Ni2In3 (P-3m1) by DFT-PBEsol => density of states N(E) averaged over approximately EF ± 0.2 eV 0.336 states/eV per atom
Sc3BN4 (Pm), P = 3 GPa by hybrid DFT (HSE06) => theoretical energy band gap 1.75 eV
LAO (P3m1) by HSEsol => theoretical energy band gap 3.76 eV; vs measured: LaAlO3 (perovskite, R-3c): band gap 5.6 eV
cerium dioxide (P42/mnm) by DFT-PBEsol => relative energy (fluorite-type polymorph taken as zero) 177.1 meV per atom
CdZnCl4, nanosheet, both in-plane lattice constants changed by +2% by hybrid DFT (HSE06) => theoretical direct band gap 5.385 eV
K2TaBiO6 (P4/mmm) by DFT (r2SCAN) => density of states N(E) averaged over approximately EF ± 0.2 eV 0.169 states/eV per atom
LiBaB3S6 (Cc), +2% equibiaxial strain in (001) by DFT-PBE => theoretical direct band gap 2.908 eV
Al3N2P (Imm2) by PET-OMat-S (machine-learned potential) => arithmetic mean of the Voigt and Reuss shear moduli 82.66 GPa, E_Hill 206.5 GPa, Hill-averaged Poisson ratio 0.249, estimated Vickers hardness (empirical correlation) 12.48 GPa, longitudinal wave velocity of the polycrystalline aggregate 9.226 km/s, isotropic aggregate VS 5.334 km/s
CuCoAl (Pmmm) by DFT (r2SCAN) => density of states N(E) averaged over approximately EF ± 0.2 eV 0.565 states/eV per atom, mean Fermi velocity ⟨vF⟩ 4.849 10⁵ m/s
TaNb2PO10 (Pm) by MACE-MPA-0 (machine-learned potential) => frequency of the lowest Γ-point optical mode (negative values denote imaginary frequencies) -467.4 cm⁻¹
CuSn4 (Ccce), uniaxial strain ε = -1% along [010] by WC => density of states N(E) averaged over approximately EF ± 0.2 eV 0.437 states/eV per atom
rutile VO2 (P42/mnm) by WC (remark: doubtful: it includes the strain energy of another functional's geometry) => enthalpy of formation -2.44 eV per atom; vs measured: formation enthalpy -713 kJ/mol (tetragonal)